Crystal; Space group; Case; Method; Remark; Result
Ru (ruthenium); P6₃/mmc; ordered Pt-for-Ru substitution (1 per 16 Ru sites), electrically neutral P-6m2 cell of Ru₁₅Pt, tensile test along [0001], fully relaxed apart from the imposed strain; r2SCAN; -; "strain energy at 12.5% tensile strain 271.7 meV atom⁻¹; strain energy at 15% tensile strain 347.5 meV atom⁻¹"
the aqueous cleavage of the Si-Si bond of Si(SiH3)(OH)2-SiH3 (a cluster model of silicon) by HF; -; no further explicit waters, etchant at 1 mol/L, direct path with no adduct; B3LYP-D4/C-PCM; this method missed its lab check; Gibbs energy change at 25 °C on going from the structure at the foot of the ωB97M-V barrier to the one at its top 155.3 kJ mol⁻¹
reaction Ti(CH3CH(CH3)O)4* → Ti(CH3CH(CH3)O)3(CH3C(CH3)O)* + H* on Si/Ti-terminated Ti5Si3(0001); -; -; harmonic transition-state theory on r2SCAN+rVV10//rev-vdW-DF2; "the same calculation in rev-vdW-DF2 missed its lab check on barriers; run without spin, with rev-vdW-DF2's change with spin added; the program warned about an electronic state"; "log10 of the rate constant of the forward reaction in s⁻¹ at 200 °C 7.4; log10 of the rate constant of the forward reaction in s⁻¹ at 300 °C 8.3; log10 of the rate constant of the forward reaction in s⁻¹ at 400 °C 9.0; log10 of the reverse rate coefficient in s⁻¹ per surface site at 300 °C, for unit coverages of the reacting species 3.7; log10 of the reactive sticking coefficient at 300 °C 0.0"
intergranular diffusion of P in fcc Rh along the (321)[-111] symmetric tilt CSL boundary (Σ7); -; -; r2SCAN; this method missed its lab check; energy change on segregation from the lowest-energy site in bulk Rh (negative if energetically favourable) -1.68 eV
zinc-blende AlAs; F-43m; interstitial H, charge +1; HSE06 (partly with r2SCAN force constants) + T-matrix; "not checked against measurements; the defect's scattering is probably a little low; a charged defect's resonance can depend on the cell's size; rough, as an atom is too loosely held to be harmonic"; lowest resonance frequency in phonon scattering from the phase shifts, including broad resonances 1.8 THz
the reaction Al(CH3)2* → Al(CH3)* + CH3* on Al/Rh-terminated RhAl(110) precovered with 8.9 C per nm²; -; 1.01 nm² cell; harmonic transition-state theory on rev-vdW-DF2; "this method missed its lab check on clean surfaces' barriers; the surface itself rearranges; the layer rearranges into a lower form than its reference; the layer has a lower arrangement that the search missed; counts from the reactant's rearranged layer; the top may be too high, as its layer is in a higher form than the reactant's; may include a further rebuilding of the surface; the layer is metastable; no saddle, and the path may rise further"; "log10 of the rate constant of the forward reaction in s⁻¹ at 200 °C 9.7; log10 of the rate constant of the forward reaction in s⁻¹ at 300 °C 10.4; log10 of the rate constant of the forward reaction in s⁻¹ at 400 °C 10.9; log10 of the reverse rate coefficient in s⁻¹ per surface site at 300 °C, for unit coverages of the reacting species 5.5"
4H-SiC(1-100) with an overlayer of SiO₂; -; "C atom (bonded to 1 O at 1.44 Å and 3 Si at 1.90 to 1.93 Å; 2.5 Å from the defect's centre; 0.1 Å into the 4H-SiC from the interface) at interstitial H (charge +1; 2.1 Å into the 4H-SiC from the interface) in a stack"; HSE06 ΔSCF; "atoms' shifts narrowly missed their lab check; one small model of the interface"; defect-induced shift in the C 1s binding energy of the same atom 1.08 eV
Mo₃Si (trimolybdenum silicide); Pm-3n; vacancy-mediated migration of manganese, Mo-site substitutional–vacancy pair, vacancy also on the Mo site; PBEsol on r2SCAN geometries; "the same calculation in r2SCAN missed its lab check; an upper bound"; Q at fixed vacancy concentration 2.34 eV
hexagonal germanium dioxide; -; aluminum-aluminum pair (Al_Ge–Al_Ge), charge -1, spin 1/2, about C1 symmetry, nucleus: O with 1 Ge at 1.71 Å and 1 Al at 1.73 Å, 2.73 Å from the atom with the most spin; HSE06; -; PAW-sphere p spin population of the atom 0.041 electrons
amorphous SiO₂ with 4.1 × 10¹⁴ OH groups/cm²; -; "reaction (O)2Zr(NMe2)2* + H2O → (O)2Zr(NMe2)(OH)* + HNMe2 (co-reactant's ligand exchange; following O-H* + Zr(NMe2)4 → O-Zr(NMe2)3* + HNMe2 and then O-H* + O-Zr(NMe2)3* → (O)2Zr(NMe2)2* + HNMe2; the grafted Zr is bonded to two O and one OH of the surface), slab area 1.45 nm² per cell"; r2SCAN+rVV10; "one patch of a glass that a learned potential made; charges from the smooth valence density"; "Bader partial charge q of the Zr reaction center in the transition state 2.53 e; Bader partial charge q of the N reaction center in the transition state -1.30 e"
shorted FeCAP made of (001)-oriented Pca21 HfO₂ and (0001)-oriented, nitrogen-terminated WN electrodes; -; thickness 8 cation planes, NiAs-structured WN strained in plane to the ferroelectric, atomically sharp interfaces, monodomain, polarization with respect to the cubic fluorite phase; PBEsol with a finer k-mesh on r2SCAN+rVV10 geometries; "the same calculation in r2SCAN+rVV10 missed its lab check; the electrode is strained by up to 6.7%; an electrode reconstructed; includes any change in the interface's bonding"; change in the interfacial barrier EC − EF on ferroelectric switching (P away from minus toward the electrode) -2.95 eV
CH₃CH₂CH₂CH₂(ads) on Ir(100); -; -; rev-vdW-DF2; this method missed its lab check; reaction energy of formation from gaseous CH₄ and gaseous H₂ 1.65 eV
shorted capacitor of wurtzite AlN (0001) on Pt(111) and under Ti-ended TiN(111); -; 8 cation planes thick, fcc Pt and rock-salt TiN strained to fit the film, abrupt single-domain model; r2SCAN+rVV10; not checked against measurements; "lower principal strain of the bottom electrode to fit the film (positive if tensile) -3.5 %; higher principal strain of the bottom electrode to fit the film (positive if tensile) -3.5 %; lower principal strain of the top electrode to fit the film (positive if tensile) 3.9 %; higher principal strain of the top electrode to fit the film (positive if tensile) 3.9 %"
Si₂CN₄ (silicon carbodiimide nitride); Aea2; silicon-site erbium; DD-RSH-CAM; this method missed its lab check on levels; "0–0 transition energy for electron capture starting from charge state 0 5.77 eV; structural relaxation energy after a defect of charge 0 captures an electron 0.70 eV; average phonon energy for electron capture in charge state 0 84 meV; configuration-coordinate crossing-point barrier for electron capture by the 0 charge state 9.14 eV; luminescence peak if a centre of charge 0 captures an electron radiatively 5.07 eV; emission linewidth at 300 K for electron capture by the 0 charge state 0.59 eV"
amorphous oxide with a metal composition of In:Ga:Zn = 2:3:1; -; "O atom (bonded to 2 In and 1 Zn; 3.06 Å from the defect) at an O vacancy holding one H (charge +1; as H on metal; the missing O was bonded to 3 In; nearest metals In at 2.0 Å, In at 2.1 Å, In at 2.4 Å, Ga at 3.1 Å and Zn at 3.3 Å)"; HSE06 on r2SCAN geometries; "such values missed their lab check; a learned potential made the glass"; nuclear quadrupole coupling constant C_Q of ¹⁷O 5.90 MHz
in-plane Sn diffusion along the coincidence interface between Rh(111) and Si-terminated 3C-SiC(111); -; coincidence-site match of 4:3 surface cells, θ = 30°, SiC strain 0.7%, 0.7%; r2SCAN; "this method missed its lab check; an idealized interface"; energy change on segregation from the lowest-energy site in bulk Rh (negative if energetically favourable) -0.12 eV
the Σ3 (111)[1-10] symmetric tilt grain boundary in L12 Al3Sc; -; pulled along its normal at 0 K with the lateral lattice held, 40-site bicrystal 5.8 Å across at its narrowest with boundaries 12 Å apart, 450 eV cutoff, strain counted from the clean bicrystal's length; r2SCAN; -; "length of the most elongated Al–Al bond at the maximum stress 3.26 Å; R_void,max at the highest stress, to the nearest nuclear center 2.1 Å; largest lateral relative displacement of neighbouring atom pairs at maximum stress 0.1 Å"
ZnO (zinc oxide); -; silver-vacancy pair (Ag_Zn–v_O), charge-state-specific ground-state geometry; r2SCAN; not checked against measurements; "relaxation volume in charge state +1 with the Fermi level at the valence band maximum 9.1 Å3; relaxation volume in charge state +1 with the Fermi level at the conduction band minimum 10.7 Å3; rate of change of the formation energy with equibiaxial tensile strain in (001), charge +1, Fermi level at the top of the valence band -89 meV/%; strain sensitivity of the defect formation energy under [100] uniaxial tensile stress, signed minimum over orientations (q = +1, Fermi level at VBM) -37 meV/%; maximum strain derivative of the defect formation energy over orientations, uniaxial tension along [100], charge state +1, Fermi level at the VBM -16 meV/%"
amorphous MgSiO3; -; reaction Si-O + HBr → Si-Br + H-O of one molecule with one Si-O bond, at one 1.61 Å bond picked as typical, with the attacked Si bonded to 4 O, and the leaving O to 1 Si and 2 Mg at angles of 112° and 125° to the bond; r2SCAN on r2SCAN+rVV10 geometries; "the same calculation in r2SCAN+rVV10 missed its lab check on reaction energies; a learned potential made the glass; other bonds change too; the search is unsure in glasses with a metal; the molecule splits at another bond first; counted from a lower form of the glass"; reaction energy relative to the gas-phase molecule and the pristine glass (negative = exothermic) 1.66 eV
initially clean Al(111) with 1.2 O atoms added per nm²; -; recoil ejection of AlO from the surface, single trajectory, E_recoil = 11.1 eV, whole-group kick of AlO (shared ligands counted) outward along the surface normal, 9 Al-Al + 2 O-Al anchoring bonds, Al depth 0.76 Å below the highest atom, 0.83 nm² cell at 0 K; r2SCAN molecular dynamics; -; "Δz of AlO at 7.67 fs 0.530 Å; Δz of AlO at 15.41 fs 1.04 Å; Δz of AlO at 23.23 fs 1.51 Å; Δz of AlO at 32.59 fs 2.02 Å; Δz of AlO at 42.27 fs 2.51 Å; Δz of AlO at 53.71 fs 3.03 Å"
substitutional fluorine impurity (F_O) in amorphous InGaZnO₄; -; replacing O at a site with unrelaxed neighbours Ga at 1.92 Å, Zn at 2.00 Å, Ga at 2.11 Å, In at 2.25 Å; DD-PBE0; "a learned potential made the glass; not checked against measurements; one site in one model"; Fermi level, counted upwards from the conduction band minimum, at which the ion takes two electrons and parts into a neutral O vacancy and a distant ion (charge +1) 0.48 eV
a single Cu adatom on monolayer WSe2 under 1.5% of biaxial tension; -; -; transition-state theory on rev-vdW-DF2 with r2SCAN+rVV10's prefactor; "the same calculation in r2SCAN+rVV10 missed its lab check on barriers; only a scale, as the barrier is under 3 kT"; rate constant k_hop(400 °C) per path, easiest direction 3.4e+11 s⁻¹
AlN (aluminum nitride); -; sulfur-zirconium pair (S_N–Zr_Al), charge +1, spin 1/2, about Cs symmetry, nucleus: S with 3 Al at 2.20 Å and 1 Zr at 2.44 Å, part of the defect, 2.44 Å from the atom with the most spin; DD-PBE0 on HSE06 geometries; -; "³³S quadrupolar coupling constant CQ 2.93 MHz; spin-up minus spin-down electron count in the atom's Voronoi cell 0.066 electrons"
the aqueous conversion of [Sc(C6H5O7)(OH)(H2O)3]⁻ (distorted capped trigonal prismatic, singlet, ligand bound by 1 alcohol OH and 2 carboxyl O, protonated at coordinated alcohol O) to [Sc(C6H5O7)(OH)(H2O)2]⁻ (octahedral, singlet, ligand bound by 1 alcohol OH and 2 carboxyl O, protonated at coordinated alcohol O); -; "balanced by liquid water; ligand, in any protonation state: citrate"; LC-ωPBE-D3(BJ)/SMD//B3LYP-D4 with no outer waters; not checked against measurements; standard Gibbs free energy change at 25 °C -20.3 kJ mol⁻¹
dissociative electron attachment to gas-phase Y(NCO)₃ producing Y(NCO)₂⁻ and NCO; -; -; ωB97M-V//ωB97X-D3(BJ); not checked against measurements; 0 K thermochemical limit for the reaction 3.67 eV
amorphous oxide with a metal composition of In:Ga:Zn = 4:1:1; -; In atom (bonded to 6 O at 2.06 to 2.48 Å), non-defective cell, melt-quench realization 6; r2SCAN; "such values missed their lab check, which had only other elements; a learned potential made the glass; the sign means little, as η is near 1"; "¹¹⁵In nuclear quadrupole coupling constant (C_Q) -210 MHz; ηQ 0.96"
C-substituted GaP (F-43m, 1.56% C occupancy on the P site, 3.9×10²⁰ cm⁻³); -; periodically repeated neutral dopants, lattice constants fixed at the undoped r2SCAN values, no SOC; r2SCAN; the same calculation in HSE06 missed its lab check; "computed hole-induced band gap change in the pristine host (jellium model, equal carrier density) 0.012 eV; optical effective mass of the undoped host with the same number of holes in a jellium background 0.441 m_e; unscreened plasmon energy of the undoped host at matched hole density in a homogeneous neutralizing background 1.10 eV"
zinc-blende InP; F-43m; interstitial N, neutral, 1 unpaired electron, 1e20 defects/cm³; HSE06 (partly with r2SCAN force constants) + T-matrix and Boltzmann transport; "the same calculation in r2SCAN missed its lab check; leaves out scattering by the defect's spin or reorientation; from a small supercell, whose images affect the defect strongly; rough, as an atom is too loosely held to be harmonic"; "relative reduction in κph (300 K) 62 %; extra thermal resistivity at T = 300 K 23 m K/kW"
non-crystalline HfO₂ carrying 6.7 fluorine atoms per nm² of surface; -; O atom (bonded to C, and to Hf of the surface) of intact adsorbed Mo(CO)6, coverage = 0.84/nm2; HSE06 ΔSCF on r2SCAN+rVV10 geometries; "not checked against measurements; one small patch, and a learned potential made the glass; the surface is metastable, as it has a lower form"; ΔEB(O 1s) vs. O bonded to C in gas-phase molybdenum hexacarbonyl -0.03 eV
extra rhodium atom in organosilicate glass (SiCOH) with one methyl group per three Si; -; -1 charge state, Fermi level at the middle of the gap, averaged over supercells using the most stable site in each; r2SCAN+rVV10 on r2SCAN geometries; "not checked against measurements; the glass is a bond-switching model"; "dissolution energy relative to bulk Rh 4.85 eV; E_sol vs. isolated Rh atom -0.94 eV"
interstitial H near the interface of SiO2 on relaxed Si0.75Ge0.25(001); -; site in a-SiO₂ at 5.8 Å from interface no. 2, bound to 1 O in the +1 state and to 1 Si in the -1 state; TASK; "one site in one model; its depth differs with its charge; the same calculation in HSE06 missed its lab check"; effective correlation energy U_eff at charge state 0 -1.19 eV
diffusion of the pair of substitutional Ti and a vacancy on Si sites along the Σ11 (113)[1-10] symmetric tilt grain boundary in fluorite NiSi2; -; -; RPBE; not checked against measurements; "activation energy for migration along [1-10] 1.81 eV; activation energy for migration along [33-2] 2.72 eV; lowest activation energy for migration along the boundary minus that in the bulk 0.59 eV; migration barrier in the easiest direction minus the bulk's, plus the segregation energy -0.96 eV"